bare AlN(10-10), surface Al atom (bonded to 3 N, and to F of the adsorbate; 0.2 Å below the adsorbate-free surface's top heavy atom; one of 2 alike) beside intact adsorbed SiF4, coverage 1.08 per nm²
functional: HSE06 ΔSCF on r2SCAN+rVV10 geometries
remark: its lab check passed, but had no case like this; at best metastable, as a reacted form is lower
Al 2p3/2 relative binding energy (substrate line set to zero): 0.97 eV

[Mn(NH2OH)(H2O)5]2+ in water, octahedral, sextet, ligand bound by 1 O on N, protonated at amine N; ligand, in any protonation state: hydroxylamine
functional: ωB97M-V/SMD//B3LYP-D4 with no outer waters
intrinsic atomic orbital (IAO) charge of the Mn atom: 1.46 e
partial charge of the coordinated NH2OH group in the intrinsic atomic orbital basis: 0.11 e
mean IAO partial charge on the H₂O ligands: 0.09 e
IAO charge on the most positive H: 0.436 e
integrated spin density on Mn: 4.80

amorphous 2:1:1 indium-gallium-zinc oxide, O atom (bonded to 2 In and 2 Zn at 2.07 to 2.18 Å), non-defective cell, melt-quench realization 5
functional: HSE06 on r2SCAN geometries
remark: such values missed their lab check; a learned potential made the glass
electric quadrupole coupling constant C_Q of the O-17 nucleus: -3.61 MHz

gaseous RhF5
functional: PBE0-D3(BJ)
molecular dipole: 1.08 D
HOMO energy: -10.41 eV
calculated ΔE_HOMO-LUMO: 3.10 eV
zero-point correction: 30.3 kJ mol⁻¹
S°(298 K): 358 J/(mol K)